Compound  Symmetry  System  Method  Remark  ³⁵Cl isotropic HFCC [MHz]  A_aniso(³⁵Cl) (A∥ = A_iso + 2A_aniso) [MHz]
α-aluminum(III) oxide  -  nitrogen–chlorine defect pair (NO–ClO), charge +1, spin 1/2, about C1 symmetry, nucleus: Cl with 4 Al at 2.15 to 2.32 Å, part of the defect, 2.61 Å from the atom with the most spin  HSE06  the isotropic part lacks core polarization; in a test radical the isotropic part was over 25% off the all-electron value  35.2  10.4
4H-SiC  P63mc  As on Si's site next to Cl on C's site, 4H polytype, charge +1, spin 1/2, on the hexagonal site of C and the hexagonal site of Si, about Cs symmetry, nucleus: Cl with 3 Si at 2.20 to 2.45 Å, part of the defect, 2.45 Å from the atom with the most spin  DD-PBE0 on HSE06 geometries  the isotropic part lacks core polarization  74.2  2.18
beta-gallium sesquioxide  C2/m  chlorine–carbon defect pair (ClO–CO), charge 0, spin 1/2, on the O site with 3 Ga at a mean 1.91 Å and the O site with 4 Ga at a mean 2.01 Å, about Cs symmetry, nucleus: Cl with 3 Ga at 2.21 to 2.49 Å, part of the defect, 2.92 Å from the atom with the most spin  PBEsol on HSE06 geometries  this charge is never the stable one; the isotropic part lacks core polarization; in a test radical the isotropic part was over 25% off the all-electron value  1.28  3.15